DFT results

At the r2SCAN with the gap of HSE06, with independent particles level, As1 H1 Li1 Pr1 in #129 shows a film's extinction coefficient k at 365 nm of 1.80 and a film's refractive index n at 365 nm of 2.89.
At the r2SCAN with the gap of HSE06, with independent particles level, Hg1 Mg2 S4 Zn1 in #121 shows a film's extinction coefficient k at 365 nm of 0.21 and a film's refractive index n at 365 nm of 2.65.
At the r2SCAN+rVV10, with independent particles level, Al6 Fe5 in #71 shows a film's extinction coefficient k at 365 nm of 2.16 and a film's refractive index n at 365 nm of 2.58.
According to r2SCAN, with independent particles, anti-CdI2-type Ti2O in #164 has a film's extinction coefficient k at 365 nm of 2.55 and a film's refractive index n at 365 nm of 2.97.
According to r2SCAN+rVV10, with independent particles, permingeatite (Cu3SbSe4) has a film's extinction coefficient k at 365 nm of 1.58 and a film's refractive index n at 365 nm of 2.50.
At the r2SCAN, with independent particles level, Ge1 Sn1 Y1 in #63 shows a film's extinction coefficient k at 365 nm of 2.89 and a film's refractive index n at 365 nm of 2.50.
According to r2SCAN, with independent particles, Heusler Co2TiSi has a film's extinction coefficient k at 365 nm of 3.84 and a film's refractive index n at 365 nm of 3.94.
At the r2SCAN, with independent particles level, Ba2 O4 Sc1 in #139 shows a film's extinction coefficient k at 365 nm of 0.00 and a film's refractive index n at 365 nm of 1.83.
At the r2SCAN, with independent particles level, Hf2CuSi2 in C2/m shows a film's extinction coefficient k at 365 nm of 2.38 and a film's refractive index n at 365 nm of 3.05.
According to r2SCAN, with independent particles, Ag1 La2 Zn3 in #69 has a film's extinction coefficient k at 365 nm of 1.89 and a film's refractive index n at 365 nm of 1.50.
At the r2SCAN, with independent particles level, In1 N3 Ti4 in #194 shows a film's extinction coefficient k at 365 nm of 1.93 and a film's refractive index n at 365 nm of 1.81.
At the r2SCAN, with independent particles level, Ti5Ga2C3 in R-3m shows a film's extinction coefficient k at 365 nm of 2.40 and a film's refractive index n at 365 nm of 2.73.
At the r2SCAN with the gap of HSE06, with independent particles level, calcite-type InBO3 shows a film's extinction coefficient k at 365 nm of 0.00 and a film's refractive index n at 365 nm of 1.85.
At the r2SCAN, with independent particles level, B2 Ni1 Sc1 in #62 shows a film's extinction coefficient k at 365 nm of 2.00 and a film's refractive index n at 365 nm of 2.19.
At the r2SCAN, with independent particles level, HfZnAl2 in P4/mmm shows a film's extinction coefficient k at 365 nm of 2.82 and a film's refractive index n at 365 nm of 2.63.
At the r2SCAN, with independent particles level, Hf2Zr3N4 in P-3m1 shows a film's extinction coefficient k at 365 nm of 1.48 and a film's refractive index n at 365 nm of 1.68.
At the r2SCAN+rVV10 with the gap of HSE06, with independent particles level, O5 Pa1 V1 in #57 shows a film's extinction coefficient k at 365 nm of 0.20 and a film's refractive index n at 365 nm of 2.80.
According to r2SCAN, with independent particles, Cu7 Pd6 in #139 has a film's extinction coefficient k at 365 nm of 2.48 and a film's refractive index n at 365 nm of 1.63.
According to r2SCAN, with independent particles, Co3 Ga2 Mn3 in #47 has a film's extinction coefficient k at 365 nm of 2.71 and a film's refractive index n at 365 nm of 2.14.
At the r2SCAN with the gap of HSE06, with independent particles level, Cr1 S3 Sm1 in #62 shows a film's extinction coefficient k at 365 nm of 1.21 and a film's refractive index n at 365 nm of 3.41.
According to r2SCAN with the gap of HSE06, with independent particles, N4 O9 Ra3 Si6 in #143 has a film's extinction coefficient k at 365 nm of 0.00 and a film's refractive index n at 365 nm of 1.81.
At the r2SCAN, with independent particles level, As1 Na1 Te2 Zr2 in #164 shows a film's extinction coefficient k at 365 nm of 1.61 and a film's refractive index n at 365 nm of 3.16.
At the r2SCAN, with independent particles level, Fe7 Ni5 in #123 shows a film's extinction coefficient k at 365 nm of 3.19 and a film's refractive index n at 365 nm of 2.18.
According to r2SCAN+rVV10 with the gap of HSE06, with independent particles, rock-salt PrN in Fm-3m has a film's extinction coefficient k at 365 nm of 1.01 and a film's refractive index n at 365 nm of 2.43.